DFT results

- low-density amorphous structure of InGaZnO4 at 4.75 grams per cubic centimetre, O atom (bonded to 3 In and 1 Ga at 1.87 to 2.25 Å), melt-quench model no. 4, without defects: LAK on r2SCAN geometries (remark: such values missed their lab check; a learned potential made the glass) ¹⁷O quadrupole coupling constant (C_Q) 2.19 MHz